Q: What does PBEsol give for K5AgS3 (space group P-62m) (-3% biaxial strain in the (0001) plane)?
A: The cell volume per atom is 30.2 Å³/atom.

Task: estimate the PBE result for Sn5SbAs6 (space group No. 8) (ε_biax = -0.5% in the (100) plane).
Answer: density of states N(E) averaged over approximately EF ± 0.4 eV 0.396 states/eV per atom, E_strain 0.266 meV/atom and mean in-plane stress σ∥ (positive = tensile) -0.309 GPa

Task: estimate the PBEsol result for Hg2SnSe2Te (space group No. 44) (using the Pb2SnSe2Te cell parameters).
Answer: ⟨dNN⟩ 2.918 Å and avg. NN distance at the Hg site (6 neighbors) 3.106 Å

Task: estimate the PBE0@PBE result for AlB5N6 (space group No. 38) (at 2 GPa).
Answer: calculated E_gap 5.39 eV

Q: What does r²SCAN give for Pb3CdSn2S6 (space group Cmmm) (-0.75% biaxial strain in the (100) plane)?
A: The cell volume per atom is 24.7 Å³/atom.

Task: estimate the optB86b-vdW result for semi-Heusler MnCuSb (remark: not the ground state).
Answer: cell volume per atom 18.3 Å³/atom

Q: What does PBE give for Ti8C5 (space group No. 166) (at 16 GPa)?
A: The unit-cell parameter a is 5.985 Å, the length of lattice vector c is 14.42 Å, the ρ is 4.934 g/cm^3, the ⟨dNN⟩ is 2.076 Å, the minimum first-shell coordination distance d_min of Ti is 2.069 Å and the longest Ti–X distance (X = first-shell neighbor) is 2.109 Å.
When Ti8C5 (trigonal ordered, R-3m) at ambient pressure is measured, a = 6.115, c = 14.9 Å.

Task: estimate the rev-vdW-DF2 result for Ge4STe3 (space group Pm).
Answer: cell volume per atom 26.3 Å³/atom

Task: estimate the GW (G0W0@PBEsol) result for Sc2InGaO6 (space group No. 187).
Answer: calculated E_gap 3.87 eV

Q: What does GLLB-SC give for Mg2Cl3Br (space group No. 156)?
A: The hole effective mass (harmonic mean over directions) is 0.959 m0.

Task: estimate the PET-MAD-S 1.6 (machine-learned potential) result for WTiO4 (space group No. 65).
Answer: B0 241 GPa

Q: What does PBE give for CaLaBi2O6 (space group No. 225) (using the CaLaTi2O6 cell parameters)?
A: The ⟨dNN⟩ is 2.122 Å and the avg. NN distance at the Bi site (6 neighbors) is 1.960 Å.

Q: What does PBEsol give for Sc2In2BN5 (space group No. 160)?
A: The cell volume per atom is 10.6 Å³/atom.

Task: estimate the r²SCAN result for Ba3SrHf2O8 (space group No. 38).
Answer: cell volume per atom 16.3 Å³/atom

Q: What does r²SCAN give for ZrBeSi (space group No. 194) (ε_biax = +1.5% in the (10-10) plane)?
A: The cell volume per atom is 14.9 Å³/atom.

Q: What does BLYP give for monoclinic ZrO2 (space group P21/c) (+3% biaxial strain in the (001) plane, other dimensions held) (remark: doubtful)?
A: The effective mass of electrons is 1.67 m0.